Computed values

crystal & symmetry & theory & result \\
\hline
triclinic Lu₂V₂O₇ & P1, triclinic & r2SCAN+U shifted to the HSE06 gap & direct absorption onset at α = 10 μm⁻¹ 1.84 eV; ideal solar cell efficiency η (thickness L = 0.5 μm, direct absorption) 23.1 % \\
cubic Ba₂SrTeO₆ & Fm3̄m, cubic & r2SCAN shifted to the HSE06 gap & direct absorption onset at α = 10 μm⁻¹ 6.63 eV; direct optical absorption coefficient α at λ = 589 nm 0.00 per μm; ideal solar cell efficiency η (thickness L = 0.5 μm, direct absorption) 0.0 % \\